{"formula": "monoclinic UTiBr6", "sg": "C2/m", "xc": "r2SCAN+U+rVV10", "average atomic basin volume of uranium from Bader analysis [Å^3]": 20.5, "average atomic basin volume of titanium from Bader analysis [Å^3]": 11.9, "average atomic basin volume of bromine from Bader analysis [Å^3]": 36.2}
{"formula": "ScGaS3", "sg": "Pnma", "xc": "r2SCAN meta-GGA", "average atomic basin volume of scandium from Bader analysis [Å^3]": 10.1, "average atomic basin volume of gallium from Bader analysis [Å^3]": 12.6, "average atomic basin volume of sulfur from Bader analysis [Å^3]": 30.2}
{"formula": "K4Mg2PbSn", "sg": "Amm2", "xc": "r2SCAN meta-GGA", "average atomic basin volume of potassium from Bader analysis [Å^3]": 27.2, "average atomic basin volume of magnesium from Bader analysis [Å^3]": 21.4, "average atomic basin volume of lead from Bader analysis [Å^3]": 82.8, "average atomic basin volume of tin from Bader analysis [Å^3]": 82.1}
{"formula": "rhombohedral Sc4PdZnAl2", "sg": "R-3m", "xc": "r2SCAN meta-GGA", "average atomic basin volume of scandium from Bader analysis [Å^3]": 12.1, "average atomic basin volume of palladium from Bader analysis [Å^3]": 27.5, "average atomic basin volume of zinc from Bader analysis [Å^3]": 23.2, "average atomic basin volume of aluminum from Bader analysis [Å^3]": 26.1}
{"formula": "hexagonal Y2Cu2GeSi", "sg": "P-6m2", "xc": "r2SCAN meta-GGA", "average atomic basin volume of yttrium from Bader analysis [Å^3]": 15.4, "average atomic basin volume of copper from Bader analysis [Å^3]": 17.2, "average atomic basin volume of germanium from Bader analysis [Å^3]": 24.3, "average atomic basin volume of silicon from Bader analysis [Å^3]": 23.8}
{"formula": "monoclinic MgSnP2O7", "sg": "P2_1/c", "xc": "r2SCAN meta-GGA", "average atomic basin volume of magnesium from Bader analysis [Å^3]": 5.2, "average atomic basin volume of tin from Bader analysis [Å^3]": 20.2, "average atomic basin volume of phosphorus from Bader analysis [Å^3]": 2.8, "average atomic basin volume of oxygen from Bader analysis [Å^3]": 15.9}
{"formula": "tetragonal La5Sn2As", "sg": "I4/mcm", "xc": "r2SCAN meta-GGA", "average atomic basin volume of lanthanum from Bader analysis [Å^3]": 28.0, "average atomic basin volume of tin from Bader analysis [Å^3]": 36.8, "average atomic basin volume of arsenic from Bader analysis [Å^3]": 37.5}
{"formula": "tetragonal Rb3V2Cl2F5", "sg": "I4/mmm", "xc": "r2SCAN+U", "average atomic basin volume of rubidium from Bader analysis [Å^3]": 23.3, "average atomic basin volume of vanadium from Bader analysis [Å^3]": 10.8, "average atomic basin volume of chlorine from Bader analysis [Å^3]": 31.3, "average atomic basin volume of fluorine from Bader analysis [Å^3]": 14.1}
{"formula": "triclinic C14H8S4", "sg": "P-1", "xc": "r2SCAN+rVV10", "average atomic basin volume of carbon from Bader analysis [Å^3]": 10.7, "average atomic basin volume of hydrogen from Bader analysis [Å^3]": 6.6, "average atomic basin volume of sulfur from Bader analysis [Å^3]": 25.3}
{"formula": "monoclinic CsAuSeS2", "sg": "C2/c", "xc": "r2SCAN+rVV10", "average atomic basin volume of cesium from Bader analysis [Å^3]": 36.1, "average atomic basin volume of gold from Bader analysis [Å^3]": 28.6, "average atomic basin volume of selenium from Bader analysis [Å^3]": 28.0, "average atomic basin volume of sulfur from Bader analysis [Å^3]": 26.2}
{"formula": "LiFe6Ge4", "sg": "R-3m", "xc": "r2SCAN meta-GGA", "average atomic basin volume of lithium from Bader analysis [Å^3]": 3.4, "average atomic basin volume of iron from Bader analysis [Å^3]": 11.7, "average atomic basin volume of germanium from Bader analysis [Å^3]": 17.8}
{"formula": "orthorhombic ScCoIn2", "sg": "Cmcm", "xc": "r2SCAN meta-GGA", "average atomic basin volume of scandium from Bader analysis [Å^3]": 12.4, "average atomic basin volume of cobalt from Bader analysis [Å^3]": 17.6, "average atomic basin volume of indium from Bader analysis [Å^3]": 23.2}